First-principles data

Task: estimate the RPBE//rev-vdW-DF2 result for the reaction Rh(acac)(cod)* → Rh(cyclo[CH2CH2CHCHCH2CHCHCH])(acac)* + H* on Rh(211) (acac: acetylacetonate, cod: 1,5-cyclooctadiene).
Answer: forward barrier E$_a$,fwd, referenced to the adsorbed reactant 0.50 eV and E$_a$,app (from the gas-phase reactant) 0.34 eV

Task: estimate the r²SCAN+rVV10//rev-vdW-DF2 result for dissociation of adsorbed AlHCl into AlH* and Cl* on Al-terminated NiAl(100) (remark: the same calculation in rev-vdW-DF2 missed its lab check; an earlier saddle may be higher).
Answer: forward barrier E$_a$,fwd, referenced to the adsorbed reactant 0.35 eV

Q: What does r²SCAN+rVV10//rev-vdW-DF2 give for the reaction Mo(CH2CHCH2)Cp(CO)2* → Mo(cyclo[CCHCHCHCH])(CH2CHCH2)(CO)2* + H* on Mo(110) precovered with 4.6 O per nm² (1.75 nm² cell) (remark: the same calculation in rev-vdW-DF2 missed its lab check on clean surfaces' barriers; the barrier may be too high, as the path starts above the reactants' lowest state)?
A: The forward barrier E$_a$,fwd, referenced to the adsorbed reactant is 1.55 eV and the TS energy shift, covered minus clean surface, gas-referenced is 0.79 eV.

Q: What does r²SCAN+rVV10//rev-vdW-DF2 give for the reaction SiCl4* → SiCl3* + Cl* on Si-terminated CoSi2(111) precovered with 2.7 Me-amd per nm² (1.49 nm² cell, Me-amd: N,N'-dimethylacetamidinate) (remark: the same calculation in rev-vdW-DF2 missed its lab check on clean surfaces' barriers; the layer has a lower arrangement that the search missed; the barrier may be too low, as DFT didn't follow the whole path)?
A: The forward barrier E$_a$,fwd, referenced to the adsorbed reactant is 0.81 eV and the E$_a$,app (from the gas-phase reactant) is 0.21 eV.

Task: estimate the rev-vdW-DF2 result for acac ligand detachment from Ir(acac)3* to give Ir(acac)2* + acac* on Ir(211) with Al preadsorbed at 4.4 × 10¹⁴ atoms/cm² (1.82 nm² cell, acac: acetylacetonate) (remark: this method missed its lab check on clean surfaces' barriers; DFT didn't follow the whole path).
Answer: forward barrier E$_a$,fwd, referenced to the adsorbed reactant 1.01 eV and E$_a$,app (from the gas-phase reactant) -1.96 eV

Task: estimate the optB88-vdW//rev-vdW-DF2 result for CH$_3$CH$_2$OH* → CH$_3$CHOH* + H* on Ru(0001) at a DMPD precoverage of 1.3 nm⁻² (1.59 nm² cell, dmpd: 2,4-dimethylpentadienyl) (remark: the same calculation in rev-vdW-DF2 missed its lab check on clean surfaces' barriers).
Answer: forward barrier E$_a$,fwd, referenced to the adsorbed reactant 0.78 eV and reverse barrier height, E$_b$,rev, from products at infinite separation on the surface 0.80 eV